First-principles data

Li2CuP [F-43m, No. 216], on the lattice of Li2CuAs by DFT (r2SCAN) => mean nearest-neighbour (NN) spacing 2.568 Å, ⟨d_NN⟩ (P site, 8-fold coordination) 2.568 Å
Tl2ZnF4 [I4/mmm, No. 139], on the lattice of K2ZnF4 by DFT (r2SCAN) => mean nearest-neighbour (NN) spacing 2.163 Å, ⟨d_NN⟩ (Tl site, 9-fold coordination) 2.815 Å
Mg3Zn2Te5 [I-4m2, No. 119], on the lattice of Cd3Zn2Te5 by hybrid DFT (HSE06) => mean nearest-neighbour (NN) spacing 2.750 Å, ⟨d_NN⟩ (Mg site, 4-fold coordination) 2.811 Å
Mn3ZnS2Te2 [Pm, No. 6], +3.6% shear strain between [001] and [010] by hybrid DFT (HSE06) => mean nearest-neighbour (NN) spacing 2.480 Å, shortest Te–neighbor distance in the first coordination shell 2.614 Å, maximum first-shell bond length around tellurium 2.779 Å
W6MoSn [Pm-3], on the lattice of Nb6MoSn by DFT (r2SCAN) => mean nearest-neighbour (NN) spacing 2.666 Å, ⟨d_NN⟩ (W site, 14-fold coordination) 3.052 Å
ScBiS2 [C2/c], -2.4% uniaxial strain along [010], other dimensions held by DFT (PBEsol) => mean nearest-neighbour (NN) spacing 2.573 Å, shortest Bi–neighbor distance in the first coordination shell 2.745 Å, maximum first-shell bond length around bismuth 2.745 Å
TiMo5 [Cmmm, No. 65], on the lattice of VMo5 by DFT (r2SCAN) => mean nearest-neighbour (NN) spacing 2.688 Å, ⟨d_NN⟩ (Ti site, 8-fold coordination) 2.714 Å
CaHf2Ir2 [I4/mmm, No. 139], on the lattice of CaNb2Ir2 by DFT (r2SCAN) => mean nearest-neighbour (NN) spacing 2.702 Å, ⟨d_NN⟩ (Hf site, 4-fold coordination) 2.614 Å
SrCaO2 [R-3m, No. 166], -4.5% biaxial strain in the (11-20) plane, other dimensions held by DFT (r2SCAN) => mean nearest-neighbour (NN) spacing 2.355 Å, shortest Ca–neighbor distance in the first coordination shell 2.326 Å, maximum first-shell bond length around calcium 2.396 Å
Cd4SiGeO8 [F-43m, No. 216], on the lattice of Zn4SiGeO8 by DFT (r2SCAN) => mean nearest-neighbour (NN) spacing 1.780 Å, ⟨d_NN⟩ (Cd site, 6-fold coordination) 2.148 Å
MgCdPt2O6 [R3, No. 146], on the lattice of MgZnPt2O6 by DFT (r2SCAN) => mean nearest-neighbour (NN) spacing 1.999 Å, ⟨d_NN⟩ (Cd site, 6-fold coordination) 2.251 Å
GaPV2O8 [C2/m, No. 12], on the lattice of AlGaV2O8 by DFT (r2SCAN) => mean nearest-neighbour (NN) spacing 1.718 Å, ⟨d_NN⟩ (P site, 6-fold coordination) 1.728 Å
Ga3P2As [P3m1, No. 156], -2.25% biaxial strain in the (0001) plane, other dimensions held by DFT (PBEsol) => mean nearest-neighbour (NN) spacing 2.339 Å, shortest As–neighbor distance in the first coordination shell 2.374 Å, maximum first-shell bond length around arsenic 2.421 Å
Ga5Al3Sb4As4 [Amm2, No. 38], +3% uniaxial strain along [100], other dimensions held by DFT (r2SCAN) => mean nearest-neighbour (NN) spacing 2.551 Å, shortest Sb–neighbor distance in the first coordination shell 2.628 Å, maximum first-shell bond length around antimony 2.665 Å
NaDyS2 [R-3m, No. 166], +2% biaxial strain in the (11-20) plane, other dimensions held by DFT (PBEsol) => mean nearest-neighbour (NN) spacing 2.782 Å, shortest Dy–neighbor distance in the first coordination shell 2.728 Å, maximum first-shell bond length around dysprosium 2.747 Å
Sc2TiSiC [P4/mmm, No. 123], on the lattice of Sc2TiGaC by DFT (r2SCAN) => mean nearest-neighbour (NN) spacing 2.339 Å, ⟨d_NN⟩ (Si site, 12-fold coordination) 3.081 Å